Q: What does a mean-field microkinetic model on r2SCAN+rVV10//rev-vdW-DF2 (worse than guessing on published processes) give for thermal Ni ALD on Ni(111) with (EtCp)2Ni dosed before N<sub>2</sub>O (doses: 10 Pa for 2 s then 100 Pa for 10 s, with 5 s purges) (remark: this model missed its lab check; the model has no sink for the precursor's carbon, so any that stays limits growth; self-limited growth)?
A: The net Ni growth per cycle (300 °C) is 2.0 atoms/nm² and the net Ni growth per cycle (400 °C) is 2.2 atoms/nm².

Task: estimate the result of a mean-field microkinetic model on RPBE//rev-vdW-DF2 (worse than guessing on published processes) for thermal ALD of NiSi on Ni/Si-terminated NiSi(111) from Ni(dmap)2, then Si2H6 (doses: 10 Pa for 2 s then 100 Pa for 10 s, with 5 s purges, dmap: 1-dimethylamino-2-propoxide) (remark: this model missed its lab check; the precursor already loosens a ligand as it lands; the model has no sink for the precursor's carbon, so any that stays limits growth; saturation is unsure, as dense layers rebuild the surface; no growth of NiSi, with solid SiO2 favoured; that may be false, as this functional puts deposition too far uphill).
Answer: net Ni growth per cycle (400 °C) 0.013 atoms/nm² and net Si growth per cycle (400 °C) 0.026 atoms/nm²